Computed values

Mo$_6$Ta$_2$TiZr [#38] by DFT-HSE06 (remark: doubtful: it includes the strain energy of another functional's geometry) → enthalpy of mixing ΔH$_{mix}$ from the Fmm2 end members TiTaMo$_3$ and ZrTaMo$_3$ 4.345 meV/atom